Computed values

| compound | method | ε2 at 3 eV excluding the intraband (Drude) term | ε2 at 5 eV excluding the intraband (Drude) term |
|---|---|---|---|
| C15 Ir₂Yb | DFT (r2SCAN) | 11 | 6.4 |